Simulation summary

## bare ruthenium (0001) substrate compared with a beta-Si<sub>3</sub>N<sub>4</sub> (0001) substrate exposing 6.0 OH and 6.0 NH sites per nm², initial uptake of (benzene)(1,3-cyclohexadiene)ruthenium with no inhibitor, at 10 Pa precursor
transition-state theory on r²SCAN+rVV10 (no better than guessing on published processes) results
remark: this method missed its lab check on sticking probabilities; first steps on ideal surfaces, not a film's selectivity; the limits are for a further step that takes 1 s or no time; the slab has a lower form; this approach missed its lab check on selectivity; uptake on Ru(0001) may be too high; uptake on hydroxylated Si3N4 may be too low
lower bound on log₁₀(r_Ru(0001)/r_Si<sub>3</sub>N<sub>4</sub>) for hydroxylated Si<sub>3</sub>N<sub>4</sub> at 150 °C: 7.5
lower bound on log₁₀(r_Ru(0001)/r_Si<sub>3</sub>N<sub>4</sub>) for hydroxylated Si<sub>3</sub>N<sub>4</sub> at 250 °C: 7.1
lower bound on log₁₀(r_Ru(0001)/r_Si<sub>3</sub>N<sub>4</sub>) for hydroxylated Si<sub>3</sub>N<sub>4</sub> at 350 °C: 6.9
upper limit of lg of the ratio of uptake rates, Ru(0001) over hydroxylated Si<sub>3</sub>N<sub>4</sub>, at 150 °C: 18.4
upper limit of lg of the ratio of uptake rates, Ru(0001) over hydroxylated Si<sub>3</sub>N<sub>4</sub>, at 250 °C: 18.5
upper limit of lg of the ratio of uptake rates, Ru(0001) over hydroxylated Si<sub>3</sub>N<sub>4</sub>, at 350 °C: 18.6